Calculated properties

formula  space group  system  method  remark  E_f [eV]
half-Heusler YbPdBi  -  neutral Yb self-interstitial, vs. pure elements, 24 atoms/cell  HSE06  doubtful: it includes the strain energy of another functional's geometry  -0.7
Na2TiGeO5  P4/nmm  neutral H interstitial defect, vs. pure elements, 36 atoms/cell  HSE06  doubtful: it includes the strain energy of another functional's geometry  1.6
Zr6PtGe2  P31m  neutral Zr vacancy (4-fold site), 27-atom cell, from the pure elements  optB86b-vdW  doubtful: it includes the strain energy of another functional's geometry  2.6
Ba4MnTaO8  Cmmm  neutral O vacancy (next to 1 Mn and 1 Ta), 28-atom cell, from the pure elements  PBEsol  -  5.3
InGaBAs3  P1  neutral missing In atom (site 2 of 2), vs. pure elements, 24 atoms/cell  HSE06  doubtful: it includes the strain energy of another functional's geometry  2.5
LaRh2B2N  I4/mmm  neutral Rh vacancy, 30-atom cell, from the pure elements  r2SCAN+SOC  doubtful: it includes the strain energy of another functional's geometry  2.9
HfSnPtSe6  Cm  neutral H interstitial defect, vs. pure elements, 27 atoms/cell  r2SCAN+rVV10  -  1.0
Si5Ge2Sn3  Imm2  neutral missing Ge atom (next to 4 Sn), vs. pure elements, 30 atoms/cell  HSE06  doubtful: it includes the strain energy of another functional's geometry  1.7
Al6As5Sb  Pmm2  neutral Al on the Sb site, vs. pure elements, 72 atoms/cell  r²SCAN  doubtful  2.7
Pt5SnP  P4/mmm  neutral missing Pt atom (12-fold site), vs. pure elements, 28 atoms/cell  r2SCAN+SOC  doubtful: it includes the strain energy of another functional's geometry  0.0
YRh3P  I4mm  neutral missing Y atom, vs. pure elements, 25 atoms/cell  r²SCAN  -  5.4
Ba2ScIrO6  Fm-3m  neutral missing O atom, vs. pure elements, 30 atoms/cell  PBEsol  -  3.9